Q: What does transition-state theory on optB88-vdW//r2SCAN+rVV10 give for tetrakis(dimethylamido)hafnium adsorbed on a full inhibitor layer of butylphosphonic acid (bound by BuPO3H2 → PC4H10O3* + ½ H2; 5.4 per nm²), less one molecule per cell, on clean (110) surface of tungsten (supercell area of 1.48 nm²) (remark: not checked against measurements; the reference layer relaxed to a lower form; with estimated vibrations)?
A: The log10 of the molecular desorption rate constant in s⁻¹ at 150 °C is 9.7, the log10 of the molecular desorption rate constant in s⁻¹ at 250 °C is 11.5 and the log10 of the molecular desorption rate constant in s⁻¹ at 350 °C is 12.7.

Task: estimate the transition-state theory on rev-vdW-DF2//r2SCAN+rVV10 result for MoO2Cl2 adsorbed on a full inhibitor layer of ethanol (bound by EtOH → C2H5O* + ½ H2; 6.7 per nm²) on TiN(100) (clean surface) (supercell area of 1.78 nm²) (remark: not checked against measurements; its electronic state is in doubt; the adsorbed precursor is ionized, so this holds only at about one per cell; with estimated vibrations).
Answer: log10 of the molecular desorption rate constant in s⁻¹ at 250 °C 12.4

Q: What does transition-state theory on optB88-vdW//r2SCAN+rVV10 give for HfCl4 adsorbed on a full inhibitor layer of butanethiol (bound by BuSH → C4H9S* + ½ H2; 5.7 per nm²), less one molecule per cell, on clean (0001) surface of ruthenium (supercell area of 1.57 nm²) (remark: not checked against measurements; with estimated vibrations)?
A: The log10 of the molecular desorption rate constant in s⁻¹ at 150 °C is 11.0, the log10 of the molecular desorption rate constant in s⁻¹ at 250 °C is 12.0 and the log10 of the molecular desorption rate constant in s⁻¹ at 350 °C is 12.7.

Task: estimate the transition-state theory on HSE06-D3(BJ)//r2SCAN+rVV10 result for tetrakis(dimethylamido)hafnium adsorbed on a full inhibitor layer of aniline (bound by aniline + OH* → C6H6N* + H2O; 4.5 per nm²) on amorphous Al$_{2}$O$_{3}$ surface bearing 7.2 OH groups per nm² (supercell area of 1.11 nm²) (remark: not checked against measurements; one patch of a glass that a learned potential made; the slab has a lower form; with estimated vibrations).
Answer: log10 of the molecular desorption rate constant in s⁻¹ at 150 °C 11.4 and log10 of the molecular desorption rate constant in s⁻¹ at 250 °C 12.9

Task: estimate the transition-state theory on HSE06-D3(BJ)//r2SCAN+rVV10 result for BCl3 adsorbed on methyl-functionalized amorphous SiO$_{2}$ (model of SiOCH) with 2.8 Si-CH$_{3}$/nm² and 1.4 OH/nm² (supercell area of 1.45 nm²) (remark: not checked against measurements; one patch of a glass that a learned potential made; the slab may have a lower form).
Answer: log10 of the molecular desorption rate constant in s⁻¹ at 150 °C 12.1 and log10 of the molecular desorption rate constant in s⁻¹ at 250 °C 13.0

Q: What does transition-state theory on ωB97M-V//r2SCAN+rVV10 give for tetrakis(dimethylamido)hafnium adsorbed on a full inhibitor layer of bis(dimethylamino)dimethylsilane (bound by SiMe2(NMe2)2 + H* → SiC4H12N* + C2H7N; 2.0 per nm²) on β-Si3N4(0001) with 6.0 OH and 6.0 NH per nm² (1.50 nm² cell) (remark: not checked against measurements; the slab has a lower form; with estimated vibrations)?
A: The log10 of the molecular desorption rate constant in s⁻¹ at 150 °C is 12.8.

Q: What does transition-state theory on optB88-vdW//r2SCAN+rVV10 give for bis(ethylcyclopentadienyl)ruthenium adsorbed on a full inhibitor layer of 1-octanethiol (bound by OctSH → C8H17S* + ½ H2; 6.1 per nm²) on clean (111) surface of copper (supercell area of 1.48 nm²) (remark: not checked against measurements; with estimated vibrations)?
A: The log10 of the molecular desorption rate constant in s⁻¹ at 150 °C is 11.7 and the log10 of the molecular desorption rate constant in s⁻¹ at 250 °C is 13.0.